Simulation summary

YRuBN (P4/nmm)
functional: DFT (r2SCAN)
reflectance dip wavelength: 480 nm
reflectance at the local minimum of the reflection spectrum: 38 %

scandium palladium antimonide (ScPd2Sb) (I4/mmm)
functional: DFT (r2SCAN)
reflectance dip wavelength: 390 nm
reflectance at the local minimum of the reflection spectrum: 39 %